Calculated properties

non-crystalline InGaZnO$_{4}$, Zn atom (bonded to 4 O at 1.93 to 2.05 Å), quenched sample no. 8, free of defects | LAK on r2SCAN geometries (remark: such values missed their lab check; a learned potential made the glass) | QCC C_Q for Zn-67 -23.3 MHz